CsK2Rb2F5 (#12), -3% axial strain in the [001] direction | r²SCAN | calculated minimum direct energy gap 6.558 eV